Simulation summary

| Compound | Symmetry | System | Theory | Remark | Calculated VBM–CBM gap [eV] | experiment |
|---|---|---|---|---|---|---|
| Al2O3 | P21/c | (001) surface, 7.5 Å film | HSE12s | - | 4.54 | bulk Al2O3 (phase not stated): band gap = 9.0 eV (bulk) |
| (001) K$_{2}$MgH$_{4}$ surface | I4/mmm | film thickness 13.4 Å | HSEsol | - | 3.56 | - |
| (100) CaZnGa$_{3}$ surface | I4mm | film thickness 6.2 Å | HSEsol | - | 0.00 | - |
| Ni$_{4}$Al | - | slab cut parallel to the (001) plane, ~7 Å thick, outermost Al replaced by Mo | hybrid DFT (HSE06) | - | 0.00 | - |
| SrAgAl2Si | Imm2 | (100) surface, 4.2 Å film | HISS+SOC | - | 0.00 | - |
| (100) CaRuNiGa$_{2}$ surface | I$\bar{4}$m2 | film thickness 8.3 Å | hybrid DFT (HSE06) | - | 0.00 | - |
| MoSeTe | Imm2 | freestanding sheet, 2 ML | HISS | - | 1.55 | - |
| (010) La$_{6}$PS$_{5}$ surface | C2/m | film thickness 6.2 Å | r2SCAN+SOC | - | 0.00 | - |
| (010) Sc$_{5}$GaN$_{6}$ surface | C2/m | film thickness 9.4 Å | HSEsol | - | 1.98 | - |
| zirconium(I) chloride (ZrCl) | P$\bar{3}$m1 | freestanding sheet, 3 ML | r2SCAN+D3(BJ) | - | 0.00 | - |
| WCr | P4/nmm | (001) surface, 12.0 Å film | DFT (PBEsol) | - | 0.00 | - |
| (010) Cs$_{2}$AgNbS$_{4}$ surface | Fddd | film thickness 14.1 Å | hybrid DFT (HSE06) | - | 2.76 | - |
| Au$_{3}$Ag$_{2}$In$_{4}$ | P3m1 | - | DFT (PBEsol) | - | 0.00 | - |
| PdZn5 | Amm2 | (110) surface, 4.6 Å film | hybrid DFT (HSE06) | - | 0.00 | - |
| (11$\bar{2}$0) Mg$_{4}$Pt$_{2}$GaGe surface | P$\bar{6}$m2 | film thickness 10.9 Å | hybrid DFT (HSE06) | - | 0.00 | - |
| RbNaHg2Br6 | R-3 | (11-20) surface, 10.7 Å film | hybrid DFT (HSE06) | doubtful: the cells may differ in a second way, such as a distortion that only some of them made, so their differences needn't come from the stated change | 3.83 | - |
| ordered YAgSe$_{0.75}$S$_{0.25}$Te | Pm | - | r2SCAN+D3(BJ) | - | 1.92 | - |
| Pd5SnSe2 | I4/mmm | - | MS-PBEl | - | 0.00 | - |
| TaMo$_{3}$S$_{6}$Te$_{2}$ | Cm | - | rev-vdW-DF2 | - | 0.00 | - |
| (101) Zr$_{4}$CoPt surface | P4/mcc | film thickness 4.1 Å | HSE03 | - | 0.00 | - |
| (11$\bar{2}$0) Ba$_{2}$PtGa surface | R3m | film thickness 4.5 Å | HISS | - | 0.00 | - |
| Zn6SiGe2O12 | P1 | - | hybrid DFT (HSE06) | - | 4.29 | - |
| SrPt$_{2}$InSb | P2$_{1}$/m | - | HSE12s+SOC | - | 0.00 | - |
| (010) VCoGe surface | Pnma | film thickness 3.6 Å | DFT (r2SCAN) | - | 0.00 | - |